Simulation summary

| Crystal | Symmetry | Functional | Remark | Magnetization M [μB/atom] |
|---|---|---|---|---|
| K₂La₅In₂Te₆ | P3̄m1 | r2SCAN+rVV10 | - | 0.00 |
| Zr3Au2C2 | R-3m | r²SCAN | - | 0.00 |
| TmAg₃Cl₆ | R3̄ | r²SCAN | 4f moments left out | 0.00 |
| Bi₂Cd₃OF₁₀ | C2 | r2SCAN+rVV10 | - | 0.00 |
| Ge31NbTe8Se24 | R3m | r2SCAN+rVV10 | - | 0.00 |
| Zr₄Nb₄Si₈Sb₄Se₃S | P4mm | r²SCAN | - | 0.00 |
| ZnH(OH) | P3m1 | r2SCAN+rVV10 | - | 0.00 |
| CaMn₂O₄ | Fddd | r2SCAN+U | - | 0.00 |
| HgB₄Se₄ | P3̄m1 | r²SCAN | - | 0.00 |
| IrBi2 | P21/c | r²SCAN | - | 0.00 |
| Nb₁₁VB₁₂ | Pm | r²SCAN | - | 0.00 |
| potassium tetrabromogallate (KGaBr₄) | R3c | r2SCAN+rVV10 | - | 0.00 |
| LiNiCuSn | F4̄3m | r2SCAN+rVV10 | - | 0.00 |
| Cu3As | P63cm | r²SCAN | - | 0.00 |
| Mg₂Sc₂Sn₂O₉ | P3̄ | HSE | - | 0.00 |
| GeSiS₄ | I4̄ | r²SCAN | - | 0.00 |
| sodium peroxide (Na₂O₂) | P6̄2m | r2SCAN+rVV10 | - | 0.00 |
| Y₃Ga₄IrO₁₂ | Ia3̄ | r²SCAN | - | 0.00 |
| Ni₈Ir₂Zn₈PbTe₂ | I4/mmm | r²SCAN | - | 0.00 |
| dichromium phosphide (Cr₂P) | P2₁/m | r²SCAN | - | 0.00 |
| MnTa₃O₆ | P6₃22 | r²SCAN | - | 0.48 |
| Ru₃ZnGe₂ | Cmmm | r²SCAN | - | 0.00 |
| Cu₇Ga₈Se₁₆ | P4̄ | r2SCAN+rVV10 | - | 0.00 |
| Mn₅Sc₃Ti₄O₁₆ | Pm | r²SCAN | - | 0.43 |
| CuAl7Ta16O48 | Cmmm | r²SCAN | - | 0.00 |
| NaScSnO₄ | Pmc2₁ | r²SCAN | - | 0.00 |
| CsTaWO₆ | Imma | r²SCAN | - | 0.00 |
| Co₃FeN₄ | P4̄3m | r²SCAN | the magnetic order is undecided | 0.25 |
| TaAlGe | Cmcm | r²SCAN | - | 0.00 |
| Ge₃Si₉N₁₆ | P6̄ | r²SCAN | - | 0.00 |
| Li₄HgCdSn₂S₈ | P4̄2m | r2SCAN+rVV10 | - | 0.00 |
| MgNiIr₅CdB₂ | P2/m | r²SCAN | the magnetic order is undecided | 0.10 |